zinc-blende ZnS (space group F-43m), complex formed by a silver-on-zinc substitution and an aluminum-on-zinc substitution, charge 0, atom: S with 1 Al at 2.23 Å, 2 Zn at 2.34 Å and 1 Ag at 2.51 Å, 2.2 Å from the defect
functional: PBEsol ΔSCF on r2SCAN geometries
remark: such values missed their lab check, which had only other elements
core-level S 2p binding-energy shift (relative to the perfect crystal): 0.03 eV